Simulation summary

Task: estimate the DFT-r2SCAN result for Li2CrI4 [C2/m].
Answer: V/N 30.5 Å³/atom

Q: What does PET-OMat-S (machine-learned potential) give for Cs2Rb2Cu2PAs [Pm]?
A: The V/N is 33.1 Å³/atom.

Q: What does TM give for Mg6FeS6O2 [I4/mmm]?
A: The V/N is 16.2 Å³/atom.

Q: What does DFT-r2SCAN give for Sr2NiCuAs2 [P-6m2]?
A: The V/N is 21.9 Å³/atom.